{"compound": "Ge40Si28Se32 glass (at.%)", "method": "r²SCAN with HSE06's shift", "remark": "a learned potential made the glass; this method failed a lab check: Tauc gap, between like materials", "computed E_g (Tauc) [eV]": 0.927}
{"compound": "Ge41Si25Se29S5 glass (at.%)", "method": "r²SCAN with HSE06's shift", "remark": "a learned potential made the glass; this method failed a lab check: Tauc gap, between like materials", "computed E_g (Tauc) [eV]": 0.968}
{"compound": "In20As8Te72 glass (at.%)", "method": "r²SCAN with HSE06's shift", "remark": "a learned potential made the glass; this method failed a lab check: Tauc gap, between like materials", "computed E_g (Tauc) [eV]": 0.734}
{"compound": "GeO2–TiO2 glass (54 mol% GeO2, 46 mol% TiO2)", "method": "r²SCAN with HSE06's shift", "remark": "a learned potential made the glass", "computed E_g (Tauc) [eV]": 4.299, "index of refraction at 633 nm": 1.941}
{"compound": "TiO2–PbO glass (59 mol% TiO2, 41 mol% PbO)", "method": "r²SCAN with HSE06's shift", "remark": "a learned potential made the glass", "computed E_g (Tauc) [eV]": 3.561, "index of refraction at 633 nm": 2.393}
{"compound": "amorphous Ge23Sn14Te32Se31", "method": "r²SCAN with HSE06's shift", "remark": "a learned potential made the glass; this method failed a lab check: Tauc gap, between like materials", "computed E_g (Tauc) [eV]": 0.702}
{"compound": "HfO2–SiO2–Ta2O5 glass (40.5 mol% HfO2, 40.5 mol% SiO2, 19 mol% Ta2O5)", "method": "r²SCAN with HSE06's shift", "remark": "a learned potential made the glass", "computed E_g (Tauc) [eV]": 5.225, "index of refraction at 633 nm": 1.865}
{"compound": "SiO2–Al2O3–MgO glass (82.8 mol% SiO2, 7.5 mol% Al2O3, 9.7 mol% MgO)", "method": "r²SCAN with HSE06's shift", "remark": "a learned potential made the glass", "computed E_g (Tauc) [eV]": 6.747, "index of refraction at 633 nm": 1.498}
{"compound": "Ta2O5–La2O3 glass (95 mol% Ta2O5, 5 mol% La2O3)", "method": "r²SCAN with HSE06's shift", "remark": "a learned potential made the glass", "computed E_g (Tauc) [eV]": 4.609, "index of refraction at 633 nm": 2.118}
{"compound": "amorphous As21Ge17Te62", "method": "r²SCAN with HSE06's shift", "remark": "a learned potential made the glass; this method failed a lab check: Tauc gap, between like materials", "computed E_g (Tauc) [eV]": 0.639}
{"compound": "Hf0.89Al0.11O1.8N0.09 glass", "method": "r²SCAN with HSE06's shift", "remark": "a learned potential made the glass", "computed E_g (Tauc) [eV]": 4.767, "index of refraction at 633 nm": 2.095}
{"compound": "amorphous Hf60Ba21La19 oxide", "method": "r²SCAN with HSE06's shift", "remark": "a learned potential made the glass", "computed E_g (Tauc) [eV]": 5.409, "index of refraction at 633 nm": 1.981}
{"compound": "HfO2–Y2O3–SiO2 glass (83.5 mol% HfO2, 9.9 mol% Y2O3, 6.6 mol% SiO2)", "method": "r²SCAN with HSE06's shift", "remark": "a learned potential made the glass", "computed E_g (Tauc) [eV]": 5.628, "index of refraction at 633 nm": 2.042}
{"compound": "amorphous Zr76Y16La8 oxide", "method": "r²SCAN with HSE06's shift", "remark": "a learned potential made the glass", "computed E_g (Tauc) [eV]": 5.157, "index of refraction at 633 nm": 2.136}
{"compound": "Ge35Sb31Se25S9 glass (at.%)", "method": "r²SCAN with HSE06's shift", "remark": "a learned potential made the glass; this method failed a lab check: Tauc gap, between like materials", "computed E_g (Tauc) [eV]": 0.484}
{"compound": "amorphous La54Hf46 oxynitride with 33% N", "method": "r²SCAN with HSE06's shift", "remark": "a learned potential made the glass", "computed E_g (Tauc) [eV]": 3.283, "index of refraction at 633 nm": 2.280}
{"compound": "As36Se64 glass (at.%)", "method": "r²SCAN with HSE06's shift", "remark": "a learned potential made the glass; this method failed a lab check: Tauc gap, between like materials", "computed E_g (Tauc) [eV]": 1.549}
{"compound": "Al0.63Si0.31Ca0.06O0.67N0.64 glass", "method": "r²SCAN with HSE06's shift", "remark": "a learned potential made the glass", "computed E_g (Tauc) [eV]": 4.733, "index of refraction at 633 nm": 1.843}
{"compound": "amorphous La61Hf20Al19 oxide", "method": "r²SCAN with HSE06's shift", "remark": "a learned potential made the glass", "computed E_g (Tauc) [eV]": 5.443, "index of refraction at 633 nm": 2.006}
{"compound": "amorphous Ge48Si12Se40", "method": "r²SCAN with HSE06's shift", "remark": "a learned potential made the glass; this method failed a lab check: Tauc gap, between like materials", "computed E_g (Tauc) [eV]": 0.770}
{"compound": "TiO2–Nb2O5–GeO2 glass (58.8 mol% TiO2, 17.6 mol% Nb2O5, 23.5 mol% GeO2)", "method": "r²SCAN with HSE06's shift", "remark": "a learned potential made the glass", "computed E_g (Tauc) [eV]": 4.231, "index of refraction at 633 nm": 2.168}
{"compound": "ZrO2–La2O3 glass (95.3 mol% ZrO2, 4.7 mol% La2O3)", "method": "r²SCAN with HSE06's shift", "remark": "a learned potential made the glass", "computed E_g (Tauc) [eV]": 5.064, "index of refraction at 633 nm": 2.188}
{"compound": "SiO2–B2O3–Al2O3 glass (57.1 mol% SiO2, 23.6 mol% B2O3, 19.3 mol% Al2O3)", "method": "r²SCAN with HSE06's shift", "remark": "a learned potential made the glass", "computed E_g (Tauc) [eV]": 7.053, "index of refraction at 633 nm": 1.481}
{"compound": "amorphous Sb53As10Te30S7", "method": "r²SCAN with HSE06's shift", "remark": "a learned potential made the glass; this method failed a lab check: Tauc gap, between like materials", "computed E_g (Tauc) [eV]": 0.424}
{"compound": "amorphous Hf79Y21 oxynitride with 46% N", "method": "r²SCAN with HSE06's shift", "remark": "a learned potential made the glass", "computed E_g (Tauc) [eV]": 3.126, "index of refraction at 633 nm": 2.418}
{"compound": "Ta2O5–ZrO2–HfO2–Y2O3 glass (26.8 mol% Ta2O5, 37.9 mol% ZrO2, 31.4 mol% HfO2, 3.9 mol% Y2O3)", "method": "r²SCAN with HSE06's shift", "remark": "a learned potential made the glass", "computed E_g (Tauc) [eV]": 4.803, "index of refraction at 633 nm": 2.147}
{"compound": "Ta2O5–La2O3–TiO2 glass (70.4 mol% Ta2O5, 14.8 mol% La2O3, 14.8 mol% TiO2)", "method": "r²SCAN with HSE06's shift", "remark": "a learned potential made the glass", "computed E_g (Tauc) [eV]": 4.608, "index of refraction at 633 nm": 2.078}
{"compound": "amorphous Al49Si33B18 oxynitride with 39% N", "method": "r²SCAN with HSE06's shift", "remark": "a learned potential made the glass", "computed E_g (Tauc) [eV]": 5.302, "index of refraction at 633 nm": 1.775}
{"compound": "amorphous Zr63Hf37 oxide", "method": "r²SCAN with HSE06's shift", "remark": "a learned potential made the glass", "computed E_g (Tauc) [eV]": 5.080, "index of refraction at 633 nm": 2.169}
{"compound": "Ge5Sb31Te41S23 glass (at.%)", "method": "r²SCAN with HSE06's shift", "remark": "a learned potential made the glass; this method failed a lab check: Tauc gap, between like materials", "computed E_g (Tauc) [eV]": 0.871}
{"compound": "Bi2O3–TeO2 glass (46 mol% Bi2O3, 54 mol% TeO2)", "method": "r²SCAN with HSE06's shift", "remark": "a learned potential made the glass", "computed E_g (Tauc) [eV]": 3.381, "index of refraction at 633 nm": 2.267}
{"compound": "Ge33Sb26Te30S11 glass (at.%)", "method": "r²SCAN with HSE06's shift", "remark": "a learned potential made the glass; this method failed a lab check: Tauc gap, between like materials", "computed E_g (Tauc) [eV]": 0.330}